Calculated properties

With GGA-PBEsol, we obtain for LaPt (Cmcm) (at the r2SCAN equilibrium geometry, lattice constants ordered a < c < b) a specific Sharvin conductance, (001) plane of 0.778 ×10¹⁵ S/m², a specific Sharvin conductance, (100) plane of 0.610 ×10¹⁵ S/m², a specific Sharvin conductance, (010) plane of 0.532 ×10¹⁵ S/m², a specific Sharvin conductance, (110) plane of 0.620 ×10¹⁵ S/m², a specific Sharvin conductance, (101) plane of 0.727 ×10¹⁵ S/m² and a specific Sharvin conductance, (011) plane of 0.745 ×10¹⁵ S/m².
Calculations on a Ge atom occupying a Si lattice site next to a vacant N site in beta-Si3N4 (P6_3/m) (nitrogen site having 3 silicon neighbours, mean distance 1.74 Å, excess of spin-up over spin-down worth 0 μB at charge +1 and 1 μB at charge 0, charge 0 relaxed to a metastable form) with r2SCAN meta-GGA (remark: such energies were too low in their lab check) yield a photon energy of vertical emission on electron capture at charge +1, if radiative of 1.43 eV, a vertical optical ionization energy, electron to the conduction band, initial charge state 0 of 3.03 eV, a vertical emission energy for recombination of a valence band hole with the defect in charge state 0 of 1.95 eV and a vertical optical ionization energy, hole to the valence band, initial charge state +1 of 3.56 eV.
With r2SCAN+rVV10, we obtain for P21/c Hf0.5Zr0.5O2 with 6.25% of the cations replaced by Si (stress-free, Hf15Zr15Si2O64 SQS supercell, one configuration) (remark: not checked against measurements) a computed band gap (counting any defect levels) of 4.46 eV.
With PBE0-D3(BJ)//ωB97X-D3(BJ), we obtain for the gas-phase dissociative electron attachment e⁻ + BMe2(SMe) → BMe2⁻ + SMe (remark: not checked against measurements) a thermochemical threshold at 0 K of 4.57 eV.
With r2SCAN+rVV10, we obtain for HfO2 in the tetragonal P42/nmc structure with Cr replacing 12.5% of the cations, charge-balanced by vacancies on 3.12% of the O sites (stress-free, Hf28Cr4O62 SQS supercell, one configuration) (remark: not checked against measurements; the tetragonal cell is distorted, and is tetragonal only on average) a computed band gap (counting any defect levels) of 1.35 eV.
Calculations on MeSH adsorbed on TiN(111), with a full layer of NH in the places of the next N (coverage 1.08 × 10¹⁴ cm⁻², molecular state) with r2SCAN+rVV10 (remark: not checked against measurements; an idealized termination) yield an E_slab+ads − E_slab − E_ads,free of -0.34 eV.
Calculations on Li2PtGa (F-43m) with HSE06 hybrid DFT (remark: not checked against measurements) yield a total Fermi surface area, summed over both spins of 36.0 Å⁻², a mean Fermi velocity v_F of 11.3 ×10⁵ m/s and a Fermi-level DOS per atom of 0.293 states/(eV atom).
Calculations on the reaction O-H* + AlMe2(OiPr) → O-AlMe(OiPr)* + CH4 (AlMe2(OiPr) = isopropoxodimethylaluminium) at a full inhibitor layer of bis(dimethylamino)dimethylsilane (bound by SiMe2(NMe2)2 + H* → SiC4H12N* + C2H7N; 1.8 per nm²), less one molecule per cell, on amorphous Al2O3 with 7.2 OH per 100 Å² of surface (lateral cell area: 1.11 nm²) with optB88-vdW//r2SCAN+rVV10 (remark: not checked against measurements; one patch of a glass that a learned potential made; the slab has a lower form) yield an apparent activation energy relative to the separated reactants of -1.91 eV, an energy barrier with respect to the adsorbed state of 0.62 eV, an increase in TS energy caused by the inhibitor, relative to the uninhibited surface, each at its best site of -0.09 eV, a reaction energy to the adsorbed products, relative to the separated reactants of -3.56 eV and a net reaction energy with reactants and products at infinite separation of -3.31 eV.